Calculated properties

| formula | symmetry | system | theory | remark | aluminum 2p initial-state core-level shift (CLS) in binding energy with respect to the pristine crystal, for the one atom with the lower value among 2 inequivalent types 3.5 Å from the center of the defect [eV] | initial-state chemical shift of the aluminum 2p binding energy, referenced to the perfect lattice, for the atom with the higher value of 2 distinct kinds lying 3.5 Å from the centre of the defect [eV] | average initial-state Al 2p core-level shift (CLS, binding-energy scale) from pristine bulk for 3 atoms in the shell 4.1 Å from the defect center, lower in value of the shell's 2 environments [eV] | initial-state chemical shift of the aluminum 2p binding energy, referenced to the perfect lattice, for the atom with the higher value of 2 distinct kinds lying 4.1 Å from the centre of the defect [eV] | defect-induced change in the 2p binding energy of one aluminum atom 4.2 Å from the center of the defect (initial-state model, relative to the perfect crystal) [eV] | defect-induced change in the 2p binding energy of one aluminum atom 4.7 Å from the center of the defect (initial-state model, relative to the perfect crystal) [eV] |
|---|---|---|---|---|---|---|---|---|---|---|
| wurtzite aluminum nitride | P6₃mc | Ge–Y complex (Ge_Al–Y_Al), charge +1 | DFT (r2SCAN) | such values missed their lab check, which had only other elements | 0.35 | 0.59 | 0.54 | 0.59 | 0.29 | 0.32 |